First-principles data

[ωB97M-V//ωB97X-D3(BJ)] gas-phase dissociative electron attachment e⁻ + ZnCl(NEt2) → ZnCl⁻ + NEt2 (remark: not checked against measurements): thermodynamic threshold (T = 0 K) = 0.80 eV
[CCSD(T)//ωB97X-D3(BJ)] gas-phase ion-pair formation e⁻ + MeCHO → HCO⁺ + CH3⁻ + e⁻, parent molecule: acetaldehyde (remark: not checked against measurements): thermodynamic threshold (T = 0 K) = 11.62 eV
[r2SCAN-D4//ωB97X-D3(BJ)] gas-phase ion-pair formation e⁻ + ZnMe(dmp) → ZnMe⁻ + dmp⁺ (rearranged) + e⁻, dmp: 3-dimethylaminopropyl (remark: not checked against measurements): thermodynamic threshold (T = 0 K) = 7.52 eV
[CCSD(T)//ωB97X-D3(BJ)] gas-phase dissociative ionization e⁻ + NMe3 → NMe2 + CH3⁺ + 2 e⁻, parent molecule: trimethylamine: thermodynamic threshold (T = 0 K) = 13.11 eV
[CCSD(T)//ωB97X-D3(BJ)] gas-phase ion-pair formation e⁻ + ZnH(OEt) → Zn(OEt)⁺ + H⁻ + e⁻ (remark: not checked against measurements): thermodynamic threshold (T = 0 K) = 10.84 eV
[ωB97M-V//ωB97X-D3(BJ)] gas-phase dissociative ionization e⁻ + BMe(OEt) → B(OEt) + CH3⁺ + 2 e⁻ (remark: not checked against measurements): thermodynamic threshold (T = 0 K) = 12.01 eV
[r2SCAN-D4//ωB97X-D3(BJ)] the gas-phase dissociative ionization e⁻ + RuCl2Br2 → RuClBr2⁺ + Cl + 2 e⁻ (remark: not checked against measurements; a ground state's spin is unsure): thermodynamic threshold (T = 0 K) = 11.59 eV
[r2SCAN-D4//ωB97X-D3(BJ)] reaction Bi(NH₂)₂(g) + e⁻ → Bi(NH₂)(g) + NH₂⁻(g) (remark: not checked against measurements): thermodynamic threshold (T = 0 K) = 1.33 eV
[r2SCAN-D4//ωB97X-D3(BJ)] the gas-phase dissociative ionization e⁻ + Sn(O)H → SnO + H⁺ + 2 e⁻ (remark: not checked against measurements): thermodynamic threshold (T = 0 K) = 14.54 eV
[CCSD(T)//ωB97X-D3(BJ)] e + BCl₂(NH₂) → NH₂ + BCl₂+ + 2e (dissociative ionization, gas phase) (remark: not checked against measurements): thermodynamic threshold (T = 0 K) = 13.09 eV
[r2SCAN-D4//ωB97X-D3(BJ)] dissociative electron attachment to gas-phase CF₂ClI yielding CFClI⁻ + F (remark: not checked against measurements): thermodynamic threshold (T = 0 K) = 2.41 eV
[r2SCAN-D4//ωB97X-D3(BJ)] the gas-phase dissociative ionization e⁻ + AsFBr2 → AsFBr + Br⁺ + 2 e⁻ (remark: not checked against measurements): thermodynamic threshold (T = 0 K) = 14.58 eV
[B2GP-PLYP-D3(BJ)//ωB97X-D3(BJ)] the gas-phase ion-pair formation e⁻ + NEtMe2 → CH2NMe2⁺ + CH3⁻ + e⁻, parent molecule: ethyldimethylamine (remark: not checked against measurements): thermodynamic threshold (T = 0 K) = 8.82 eV
[PBE0-D3(BJ)//ωB97X-D3(BJ)] CClI⁺ + I + 2e⁻ channel in electron ionization of gaseous CClI₂ (remark: not checked against measurements): thermodynamic threshold (T = 0 K) = 10.41 eV
[CCSD(T)//ωB97X-D3(BJ)] the gas-phase dissociative ionization e⁻ + InS → In + S⁺ + 2 e⁻ (remark: not checked against measurements): thermodynamic threshold (T = 0 K) = 13.24 eV
[B2GP-PLYP-D3(BJ)//ωB97X-D3(BJ)] Mo(CO)₅⁺ + Cl + 2e⁻ channel in electron ionization of gaseous MoCl(CO)₅ (remark: not checked against measurements): thermodynamic threshold (T = 0 K) = 10.88 eV
[B2GP-PLYP-D3(BJ)//ωB97X-D3(BJ)] the gas-phase dissociative electron attachment e⁻ + ZnMe(dmae) → ZnMe⁻ + dmae, dmae: 2-dimethylaminoethoxo (remark: not checked against measurements): thermodynamic threshold (T = 0 K) = 3.56 eV
[r2SCAN-D4//ωB97X-D3(BJ)] dissociative electron attachment to gas-phase ZrCl₄(OH₂) yielding ZrCl₃(OH₂)⁻ + Cl (remark: not checked against measurements; a ground state's spin is unsure): thermodynamic threshold (T = 0 K) = 3.82 eV
[ωB97M-V//ωB97X-D3(BJ)] gas-phase dissociative ionization e⁻ + MoCl3(PMe3)2 → MoCl2(PMe3)2⁺ + Cl + 2 e⁻ (remark: not checked against measurements; a ground state's spin is unsure): thermodynamic threshold (T = 0 K) = 9.62 eV
[r2SCAN-D4//ωB97X-D3(BJ)] gas-phase dissociative electron attachment e⁻ + SiMe2(SiH3) → SiMe2 + SiH3⁻ (remark: not checked against measurements): thermodynamic threshold (T = 0 K) = 1.19 eV
[ωB97M-V//ωB97X-D3(BJ)] the gas-phase ion-pair formation e⁻ + Fe(CO)4(SMe2) → Fe(CO)4⁻ + Me2S⁺ + e⁻ (remark: not checked against measurements; the double hybrid and the other functionals disagree): thermodynamic threshold (T = 0 K) = 7.70 eV
[CCSD(T)//ωB97X-D3(BJ)] the gas-phase ion-pair formation e⁻ + GaMe2(OEt) → GaMe(OEt)⁺ + CH3⁻ + e⁻ (remark: not checked against measurements): thermodynamic threshold (T = 0 K) = 9.62 eV
[B2GP-PLYP-D3(BJ)//ωB97X-D3(BJ)] gas-phase dissociative electron attachment e⁻ + MoCp2Cl2 → MoCp2Cl + Cl⁻ (remark: not checked against measurements): thermodynamic threshold (T = 0 K) = -0.44 eV
[CCSD(T)//ωB97X-D3(BJ)] the gas-phase dissociative electron attachment e⁻ + AlH2(tBu) → AlH(tBu) + H⁻ (remark: not checked against measurements): thermodynamic threshold (T = 0 K) = 2.85 eV
[B2GP-PLYP-D3(BJ)//ωB97X-D3(BJ)] Cl⁻ + CFCl⁺ ion-pair channel of gas-phase CFCl₂ under electron impact (remark: not checked against measurements): thermodynamic threshold (T = 0 K) = 9.03 eV
[ωB97M-V//ωB97X-D3(BJ)] the gas-phase dissociative electron attachment e⁻ + Hf(CH2SiMe3)Cl3 → Hf(CH2SiMe3)Cl2⁻ + Cl (remark: not checked against measurements): thermodynamic threshold (T = 0 K) = 4.30 eV
[ωB97M-V//ωB97X-D3(BJ)] loss of F⁻ from C₂F₆ on gas-phase electron attachment to leave neutral C₂F₅, parent molecule: hexafluoroethane (remark: not checked against measurements): thermodynamic threshold (T = 0 K) = 2.04 eV
[CCSD(T)//ωB97X-D3(BJ)] gas-phase dissociative electron attachment e⁻ + AlMe2(NSi2H6) → AlMe(NSi2H6)⁻ + CH3 (remark: not checked against measurements): thermodynamic threshold (T = 0 K) = 2.04 eV
[PBE0-D3(BJ)//ωB97X-D3(BJ)] F⁻ + MoF₄(NH₂)⁺ ion-pair channel of gas-phase MoF₅(NH₂) under electron impact (remark: not checked against measurements): thermodynamic threshold (T = 0 K) = 9.31 eV
[B2GP-PLYP-D3(BJ)//ωB97X-D3(BJ)] loss of Cl⁻ from NiCl₂(C₂H₄) on gas-phase electron attachment to leave neutral NiCl(C₂H₄) (remark: not checked against measurements; spin-contaminated): thermodynamic threshold (T = 0 K) = -1.34 eV
[ωB97M-V//ωB97X-D3(BJ)] gas-phase reaction e + MoF₂Cl₂ → MoFCl₂ + F⁺ + 2e (remark: not checked against measurements): thermodynamic threshold (T = 0 K) = 21.98 eV
[B2GP-PLYP-D3(BJ)//ωB97X-D3(BJ)] gas-phase ion-pair formation e⁻ + GaMe(OiPr) → Ga(OiPr)⁺ + CH3⁻ + e⁻ (remark: not checked against measurements): thermodynamic threshold (T = 0 K) = 9.76 eV